## Dy₃HgC [Pm3̄m, #221]
PBE results
remark: 4f moments left out
magnetic moment per atom: 0.13 Bohr magnetons per atom

## LaFeTeO₆ [P3̄1c, #163]
HSE06 results
magnetic moment per atom: 0.00 Bohr magnetons per atom

## LiLa₄AuO₈ [Cmmm, #65]
r2SCAN results
magnetic moment per atom: 0.00 Bohr magnetons per atom

## TmLuO₃ [R3̄, #148]
r2SCAN results
remark: 4f moments left out
magnetic moment per atom: 0.00 Bohr magnetons per atom